Calculated properties

| formula | space group | system | functional | remark | result |
|---|---|---|---|---|---|
| dried amorphous SiO2, with strained, exposed Si and 1.4 free OH per nm² | - | surface O atom (bonded to Si, and to Hf of the adsorbate; 0.2 Å below the adsorbate-free surface's top heavy atom) beside reacted HfI4 (inserted into a surface Si-O bond), coverage 0.69 per nm² | PBEsol ΔSCF on r2SCAN+rVV10 geometries | its lab check passed, but had no case like this; one small patch, and a learned potential made the glass; the surface is metastable, as it has a lower form; other products may be lower | core-level O 1s binding energy (from the vacuum level of the adsorbate-free surface, calibrated to one measured line) 537.15 eV; core-level O 1s binding-energy shift (relative to the substrate's own line) -1.02 eV |
| perovskite CaTiO3 | - | (001) film at +3% biaxial strain, space group Pmn21, pseudocubic axes a ≤ b | LDA | the same calculation in PBEsol on the r2SCAN+rVV10 structure missed its lab check | optical permittivity along a 5.72; optical permittivity along b 5.72; optical permittivity along c 6.07 |
| bare Cu(111) | - | reaction thiophene → C4H4S* (with its ring open), 0.88 nm² cell | r2SCAN+rVV10 | - | Bader charge of the reacting S atom at the transition state -0.09 e; Bader charge of the reacting C atom at the transition state -0.32 e |
| tungstenite (WS2) | P6_3/mmc, hexagonal | B atom occupying a W lattice site (BW) | HSE06 | not checked against measurements | zero phonon line (electron capture at charge 0) 1.25 eV; relaxation energy (electron capture at charge 0) 0.06 eV; emission peak if radiative (electron capture at charge 0) 1.19 eV; emission width at 300 K (electron capture at charge 0) 0.13 eV |
| amorphous In-Zn mixed oxide with a molar In-to-Zn ratio of 1:2 | - | O atom (bonded to 1 In and 3 Zn; 3.81 Å from the defect) at interstitial H (charge +1; as a hydroxyl; nearest metals Zn at 2.5 Å, Zn at 2.6 Å, In at 2.6 Å, In at 2.6 Å and Zn at 2.8 Å) | r²SCAN | such values missed their lab check; a learned potential made the glass | quadrupole coupling C_Q of ¹⁷O -1.92 MHz; field-gradient asymmetry η 0.37 |
| tetragonal (P42/nmc) HfO2 with Er on 6.25% of the cation sites and compensating vacancies on 1.56% of the O sites | - | stress-free, one quasi-random Hf30Er2O63 cell | r2SCAN+rVV10 | - | density 10.512 g/cm³; effective polar phonon frequency 171 cm-1 |
| Ge(110) surface with all other surface sites capped by H | - | reaction SnCl4(g) → SnCl3* + Cl* (dissociative adsorption) at two bonded surface atoms (bare Ge and bare Ge), in-plane supercell area 1.36 nm² | rev-vdW-DF2//r2SCAN+rVV10 | not checked against measurements | reaction energy (from the separated reactants to the product) -2.11 eV |
| reaction of HF with SiH(GeH3)(SiH3)–GeH3 (model compound for SiGe) that cleaves the Si–Ge linkage in aqueous solution | - | 3 additional explicit H₂O, etchant at 1 mol L⁻¹, associative reaction path | B3LYP-D4/C-PCM | this method missed its lab check; ωB97M-V's barriers for Ge and SiGe are far above those from measured etch rates | Gibbs energy rise at 25 °C (between the two points that set ωB97M-V's barrier) 121.5 kJ/mol |
| the gas-phase dissociation VOF2⁻ → VOF + F⁻ | - | - | ωB97M-V//ωB97X-D3(BJ) | not checked against measurements; unsure, as CCSD(T) disagrees | dissociation energy at 0 K 4.40 eV |
| hydroxylated m-HfO2(-111), OH_t = 2.3 nm⁻² and OH_br = 2.3 nm⁻² (t = terminal, br = bridging) | - | reaction O-H* + WF6 → O-WF5* + HF (first ligand exchange), in-plane supercell area 1.31 nm² | r2SCAN+rVV10 | other bonds change too; the saddle covers only part of the step | H-F distance at the transition state (a bond that the reaction forms) 1.44 Å; W-O distance at the transition state (a bond that the reaction forms) 2.04 Å; O-H distance at the transition state (a bond that the reaction breaks) 1.04 Å; W-F distance at the transition state (a bond that the reaction breaks) 3.10 Å; lower bound on the transition state's imaginary frequency 81 cm-1 |
| cyclo[CH2CHCHCHCHCH](ad) → C6H6(ad) + H(ad) on cobalt (0001) | - | - | r2SCAN+rVV10//rev-vdW-DF2 | not checked against measurements | reaction energy (each species adsorbed separately) -0.58 eV |
| gadolinium- and cerium-doped Pca2_1 HfO2 with the two dopants on 6.25% and 3.12% of the cation sites respectively and 1.56% of the O sites vacant for charge compensation | - | σ = 0, Hf29Gd2CeO63 SQS (one configuration), homogeneous P reversal through P4_2/nmc | HSE06 on r2SCAN+rVV10 geometries | 4f levels left out | theoretical band gap (at the transition state) 4.05 eV |
| pseudomorphic Ti on bare TiN(111), ending in Ti | - | - | PBEsol | the same calculation in r2SCAN+rVV10 missed its lab check on wetting; the slab's magnetism may be an artefact | energy per atom to add monolayer 1 from the unstrained bulk metal (negative if it wets) -0.03 eV; energy per atom to add monolayer 2 from the unstrained bulk metal -0.05 eV; energy per atom to add monolayer 3 from the unstrained bulk metal 0.08 eV; change in surface energy from the first monolayer, against the bulk metal -0.05 J/m²; binding energy per atom of the first monolayer against free atoms (positive if bound) 5.85 eV |
| single Mg_Al defect in the first atomic layer of NiAl(110) (Al/Ni termination) | - | - | rev-vdW-DF2 | this method missed its lab check on pure metals | substitution energy (Mg taken from solid Mg, Al returned to solid Al) 0.34 eV; segregation energy (from the like site 4.2 Å deep, negative if this site is favored) -0.52 eV |
| gas-phase reaction HfCl4 + Si(OH)(CH3)(OSiH3)2 → Hf(OSi(CH3)(OSiH3)2)Cl3 + HCl | - | second reactant: a molecular model of a silanol beside a methyl; surface modeled: a low-k organosilicate | ωB97M-V//ωB97X-D3(BJ) | not checked against measurements; the saddle lies below the separated products; another of the model's groups binds in the highest saddle, which may lie too low | activation enthalpy at 298 K (from separated reactants, singlet path) -33.3 kJ/mol |
| bare (111) face of Pt | - | one impact of a neutral 6.8 eV Xe atom, configuration of maximum force on the projectile, approach at 45° from perpendicular, extrapolated incoming path passing two first-layer Pt atoms at 1.17 and 1.94 Å, target temperature 0 K | r2SCAN+rVV10 on r2SCAN geometries | not checked against measurements; one trajectory, not a mean | potential energy (relative to the slab at rest and the projectile far away) 2.72 eV |
| gas-phase ligand-exchange reaction CrO2Cl2 + Zn(C2H5)2 → CrO2(C2H5)Cl + Zn(C2H5)Cl | - | - | ωB97X-D3(BJ) | - | Zn-Cl distance (new bond in the second product) 2.11 Å; Zn-Cl Mayer bond order (new bond in the second product) 1.02; Hirshfeld charge on the Zn in the second product 0.50 e |
| hydrogen-terminated Si(001)-2×1 surface, in-plane strain +1.5% (positive = tensile) | - | reaction Si2H6(g) + H* → SiH3* + SiH4(g) (exchange with a surface group; the molecule's Si atom gives one of its own H atoms to the leaving group, and takes the surface's) at a surface Si atom, in-plane supercell area 2.44 nm² | ωB97M-V//r2SCAN+rVV10 | not checked against measurements | adsorption energy before reaction (negative if bound) -0.51 eV; reaction energy (from the separated reactants to the separated products) -0.33 eV; reaction energy (from the separated reactants to the adsorbed products, before desorption) -0.54 eV; desorption energy of the gaseous product 0.21 eV |
| ligand loss from W(N(CH3)2)2* to give W(N(CH3)2)* and N(CH3)2* on W(110) | - | - | RPBE//rev-vdW-DF2 | this method puts whole depositions too far uphill | reaction energy (each species adsorbed separately) 0.90 eV |
| InGaZnO4 | P2/m, monoclinic | N-vacancy pair (NO–VO), ordered cations, ground-state configuration in each charge state | r²SCAN | the pair may not be bound; not checked against measurements | relaxation volume (charge +2, Fermi level at the valence band top) 6.4 Å³; relaxation volume (charge +2, Fermi level at the conduction band bottom) 12.7 Å³ |
| reaction Ru(CH2CHCH2)(cod)* → Ru(cod)* + CH2CHCH2* on Ru(0001) | - | cod: 1,5-cyclooctadiene | harmonic transition-state theory on RPBE//rev-vdW-DF2 | the saddle has no imaginary mode on a rigid slab | log10 of the forward rate constant in s⁻¹ (200 °C) 12.8; log10 of the forward rate constant in s⁻¹ (300 °C) 13.0; log10 of the forward rate constant in s⁻¹ (400 °C) 13.1; log10 of the backward rate constant in s⁻¹ (300 °C, per site at unit coverages) 8.6 |
| the gas-phase dissociation Nb(NtBu)F⁺ → NbF⁺ + NtBu | - | - | ωB97M-V//ωB97X-D3(BJ) | not checked against measurements | dissociation energy at 0 K 5.60 eV |
| fluorine incorporated in place of oxygen in an amorphous In-Ga-O network (In-to-Ga ratio of 1 to 1) | - | on O site, pre-defect bond distances 2.02 Å to Ga and 2.09/2.17/2.33 Å to In | HSE06 (relaxed in HSE06) | a learned potential made the glass; not checked against measurements; one site in one model | reaction energy of filling the O vacancy (negative if favourable) (from ½F2, charge 0 when empty and +1 when filled, Fermi level at the conduction band minimum) -3.55 eV; reaction energy of filling the O vacancy (negative if favourable) (from ½F2, charge +2 when empty and +1 when filled, Fermi level at the conduction band minimum) -5.11 eV |
| gas-phase ion-pair formation e⁻ + CuCl(C2Me2) → Cu(C2Me2)⁺ + Cl⁻ + e⁻ | - | C2Me2: 2-butyne | B2GP-PLYP-D3(BJ)//ωB97X-D3(BJ) | not checked against measurements | thermochemical threshold energy at 0 K 7.26 eV |
| splitting of surface-bound CH3CCH3 into surface-bound CH3CCH2 and one hydrogen adatom on the silicon/titanium-terminated (131) face of C54 TiSi2 (a-axis shortest, c-axis longest) | - | - | harmonic transition-state theory on r2SCAN+rVV10//rev-vdW-DF2 | the same calculation in rev-vdW-DF2 missed its lab check on barriers | log10 of the forward rate constant in s⁻¹ (200 °C) 7.2; log10 of the forward rate constant in s⁻¹ (300 °C) 8.2; log10 of the forward rate constant in s⁻¹ (400 °C) 9.0; log10 of the backward rate constant in s⁻¹ (300 °C, per site at unit coverages) 8.1 |
| heavily N-doped 4H-SiC (P6_3mc) with 6.25% substitution on the Si sublattice (3.0×10²¹ cm⁻³) | - | ordered neutral k-site dopants, 4 C neighbors, undoped-host lattice (r2SCAN), site sym. m, w/o SOC | TASK on r2SCAN geometries | not checked against measurements; another form is close in energy, and other methods may prefer it; the valence band edge is ill-defined | theoretical mean energy of the majority-spin impurity band in the gap (above the valence band edge) 0.84 eV; theoretical bottom of the majority-spin impurity band in the gap (above the valence band edge) 0.53 eV; theoretical top of the majority-spin impurity band in the gap (above the valence band edge) 1.13 eV; filling of the majority-spin impurity band in the gap 100 %; share on N of the majority-spin impurity band in the gap 32 %; share on N's neighbors of the majority-spin impurity band in the gap 36 % |
| SiO2/Si(001) stack (structure 2) | - | Si atom (bonded to 3 Si at 2.28 to 2.35 Å; 0.0 Å from the defect's centre; 1.2 Å into the Si from the interface) at a Si dangling bond (backed by three Si, a centre of the Pb family) (charge -1; 1.2 Å into the Si from the interface) in a stack | r2SCAN ΔSCF on HSE06 geometries | atoms' shifts narrowly missed their lab check; one small model of the interface; the frozen core made Si's shifts 12% too large in test molecules | core-level Si 2p binding-energy shift (relative to the mean line inside the Si without the defect) -1.50 eV |
| substitutional N at the O site in a-InGaZnO with In:Ga:Zn = 3:2:1 | - | at an O site with original bond lengths of 1.86 and 1.95 Å (Ga–O) and 2.15 Å (In–O) | DD-PBE0 | a learned potential made the glass; not checked against measurements, and a related check on crystals missed; one site in one model | reaction energy of filling the O vacancy (negative if favourable) (from ½N2, charge 0 when empty and -1 when filled, Fermi level at the conduction band minimum) -0.62 eV; reaction energy of filling the O vacancy (negative if favourable) (from ½N2, charge +2 when empty and -1 when filled, Fermi level at the conduction band minimum) -0.68 eV |
| one W atom on free-standing pristine monolayer 1H-WSe2, at 4% biaxial tension | - | - | RPBE on r2SCAN+rVV10 geometries | not checked against measurements; the top is a crossing of two electronic states; a trap on the path costs more to leave; assumes that the spin changes freely | barrier to pass through the sheet from where it lands 0.22 eV |
| an isolated pair of neutral Br and Sr atoms | - | lowest electronic state found | scalar-relativistic r2SCAN | - | highest occupied orbital energy (0.7 Å apart) -3.39 eV; highest occupied orbital energy (0.8 Å apart) -2.79 eV; highest occupied orbital energy (0.9 Å apart) -2.22 eV; highest occupied orbital energy (1 Å apart) -3.07 eV; highest occupied orbital energy (1.1 Å apart) -3.18 eV; highest occupied orbital energy (1.2 Å apart) -2.50 eV |
| 3C-SiC | - | Rh atom occupying a Si lattice site (RhSi), q = +1, without phonon-carrier scattering | HSE06 (partly with r2SCAN force constants) + T-matrix and Boltzmann transport | the same calculation in r2SCAN missed its lab check on dopants that give free carriers; the defect's scattering is probably a little low; may not be converged in the phonon mesh; from a small supercell, whose images affect the defect strongly | threshold defect concentration (lowering the lattice thermal conductivity at 300 K by 10%) 1.9e+18 cm⁻³; threshold defect concentration (lowering the lattice thermal conductivity at 300 K by 50%) 5.6e+19 cm⁻³ |
| transition state of the gas-phase silylation Ti(N(CH3)2)3Cp + SiH4 → Ti(N(CH3)2)2(SiH3)Cp + HN(CH3)2 | - | on the singlet surface | ωB97X-D3(BJ) | - | H-N distance (forming bond) 1.20 Å; H-N Mayer bond order (forming bond) 0.47 |